Task: estimate the HSE06 result for tetragonal BeCoAlO$_4$ (P4$_1$22).
Answer: calculated least direct gap 4.61 eV

Task: estimate the r2SCAN result for monoclinic Nb$_3$V$_7$O$_{20}$ (Cm) (remark: the magnetic order is undecided).
Answer: largest atomic moment 1.31 μB and lead of parallel spins over the best other order 4 meV per magnetic atom

Task: estimate the PBEsol result for hexagonal CoPt$_2$ (P6$_3$mc).
Answer: largest atomic moment 1.98 μB, magnetisation 0.00 T, size of the spin polarisation at Fermi level 0.00 % and lead of parallel spins over the best other order -11 meV per magnetic atom

Task: estimate the r2SCAN result for tetragonal BeZnGe$_2$As$_4$ (I$\bar{4}$).
Answer: shear modulus 51 GPa and Young's modulus 123 GPa

Task: estimate the r2SCAN result for triclinic GdCuGaGe$_{24}$Si$_{32}$P$_5$ (P1).
Answer: volume 21.1 Å³/atom

Task: estimate the r2SCAN result for the (101) surface of HfZn2Al (P4/mmm).
Answer: surface energy 1.98 J/m2

Q: What does r2SCAN give for hexagonal Tl$_3$VO$_4$ (P6$_3$)?
A: The volume is 21.5 Å³/atom.

Task: estimate the r2SCAN result for the (010) surface of Cu2As2TeSe (Pmn21) (slab: large).
Answer: adsorption energy of H by r2SCAN 0.63 eV

Q: What does r2SCAN give for monoclinic Ta$_3$Ag$_2$ (C2/m)?
A: The magnetic moment is 0.00 μB/atom.

Q: What does HSE06 give for monoclinic CaSb$_2$O$_4$ (C2/m)?
A: The calculated least direct gap is 4.11 eV and the calculated band gap with spin-orbit coupling is 3.72 eV.

Task: estimate the r²SCAN+rVV10 result for tetragonal NaAlGeSe$_4$ (I$\bar{4}$).
Answer: bulk modulus 25 GPa

Task: estimate the HSE06 result for Ca2Si5N8 (Pmn21).
Answer: volume 11.8 Å³/atom

Task: estimate the r²SCANh result for monoclinic CuAl$_2$Sn$_2$As$_5$ (C2).
Answer: calculated band gap 1.04 eV

Q: What does r²SCAN+rVV10 give for Cs12O3Te2 (R-3m)?
A: The energy above competing phases is 22 meV/atom.

Task: estimate the r2SCAN result for orthorhombic Ca$_4$Ni$_3$O$_{10}$ (Pbca).
Answer: formation energy -2.05 eV/atom

Task: estimate the r²SCAN+rVV10 result for triclinic Cs$_2$C$_{14}$As$_3$ (P$\bar{1}$).
Answer: volume 19.7 Å³/atom

Task: estimate the r2SCAN result for the tetragonal ScFePd$_2$(213) surface (I4/mmm).
Answer: surface energy 1.58 J/m2

Task: estimate the r2SCAN result for orthorhombic Cd$_2$BeO$_3$ (Cmc2$_1$).
Answer: binding energy of a hydrogen-like donor 33.9 meV, orbital radius of a hydrogen-like donor 19.1 Å and static permittivity that screens a point charge 11.1

Task: estimate the r²SCAN+rVV10 result for monoclinic Sc$_5$Ge$_4$Se$_{14}$ (C2/m).
Answer: magnetic moment 0.00 μB/atom

Q: What does r2SCAN give for hexagonal NdNiAl (P$\bar{6}$2m)?
A: The volume is 19.3 Å³/atom.

Q: What does r²SCAN+rVV10 give for rhombohedral Sr$_2$Mg$_2$Sb$_2$Te (R$\bar{3}$m)?
A: The formation energy is -1.25 eV/atom.

Task: estimate the r2SCAN result for tetragonal LiZnTlGeP$_4$ (I$\bar{4}$).
Answer: density 4.24 g/cm³, energy above competing phases 87 meV/atom and cohesive energy 3.06 eV/atom

Q: What does r2SCAN give for CaInP12ON21 (P21/m)?
A: The electronic permittivity by r2SCAN is 4.26.

Task: estimate the r²SCAN+rVV10 result for monoclinic Ca$_2$As$_2$O$_7$ (C2).
Answer: volume 14.2 Å³/atom